formula	system	method	remark	result
silicon (100)-(2×1) with a single chlorine on each dimer atom	etch step (*Si)2(*SiCl)Si• + SF4(g) → (*Si)2(*SiCl)SiF + SF3(g) (the dangling bond taking F from SF4), 1.18 nm² cell	rev-vdW-DF2//r2SCAN+rVV10	r2SCAN+rVV10 missed its lab check on barriers; its electronic state is in doubt; semilocal DFT tends to lower or remove radicals' barriers	activation energy from the adsorbed state 0.14 eV; transition-state energy vs. reactants at infinite separation -0.18 eV; reverse activation barrier relative to the adsorbed products 1.69 eV; effective activation energy E_a,eff (largest uphill climb from any state to a later one, desorption included) 0.20 eV
amorphous SiO2 (4.1 OH/nm²)	etch step (*O)3SiF + HF(g) → (*O)2SiF2 + *OH (HF breaking the Si-O back bond), at a site where one Si atom starts bonded to F at 1.58, O at 1.60, O at 1.61, O at 1.63 Å, 1.45 nm² cell	RPBE//r2SCAN+rVV10	r2SCAN+rVV10 missed its lab check on barriers; one patch of a glass that a learned potential made; one site of one small amorphous model; the reference surface relaxed to a lower form; the surface is metastable, as it has a lower form	activation energy from the adsorbed state 1.27 eV; transition-state energy vs. reactants at infinite separation 1.16 eV; reverse activation barrier, E_a,rev 2.40 eV